First-principles data

crystal  space group  system  method  remark  result
Zn<sub>3</sub>BeSe<sub>4</sub>  P-43m  -  r2SCAN+rVV10  -  rigidity modulus 35 GPa; Young's modulus (Y) 89 GPa
PtAg<sub>2</sub>  P-3m1  -  r2SCAN  -  calculated band-gap energy 0.00 eV
K<sub>2</sub>AsS<sub>3</sub>  C2/m  -  HSE06  -  calculated band-gap energy 2.98 eV
TmCoSi<sub>2</sub>  Cmcm  -  r2SCAN  -  rigidity modulus 64 GPa; Young's modulus (Y) 167 GPa
Cu<sub>2</sub>GaAlS<sub>4</sub>  I-4  -  HSE06  -  calculated band-gap energy 2.61 eV
hexagonal perovskite Ba<sub>5</sub>Ta<sub>4</sub>O<sub>15</sub>  -  (0001) surface  r2SCAN  -  valence band maximum below the vacuum level 4.97 eV
SrZnAsF  P4/nmm  -  r2SCAN+rVV10  -  rigidity modulus 37 GPa; Young's modulus (Y) 92 GPa
Rb<sub>2</sub>SnTe<sub>5</sub>  I4/mcm  -  r2SCAN+rVV10  -  formation enthalpy -0.66 eV/atom
MnNiSi  Pnma  -  the RPA on formation and cohesion (on r2SCAN's orbitals)  from α-Mn  formation energy in the random phase approximation -0.429 eV/atom
Ti<sub>5</sub>TaN<sub>6</sub>  C2/m  -  r2SCAN+DMFT at 600 K  -  magnetic-ion contribution to the states at the poorer edge of the DMFT gap (0 if there is no gap or a wide band sets it) 0.00 %
(001) SmFe2Al surface  No. 51  -  r2SCAN  -  surface energy 0.99 J/m²
La<sub>6</sub>CoIn<sub>2</sub>  C2/m  -  r2SCAN  -  formation enthalpy -0.36 eV/atom
NiRu<sub>3</sub>Ga<sub>4</sub>  Pmmm  -  r2SCAN  -  average volume per atom 13.2 Å^3/atom
PrTiN<sub>2</sub>  R-3m  -  r2SCAN  -  formation enthalpy -1.51 eV/atom
Zr<sub>2</sub>Rh<sub>6</sub>B  Fm-3m  -  the RPA on formation and cohesion (on r2SCAN's orbitals)  -  RPA cohesive energy 6.55 eV/atom
AgAlSnTe<sub>4</sub>  I-4  -  PBEsol  -  average volume per atom 32.1 Å^3/atom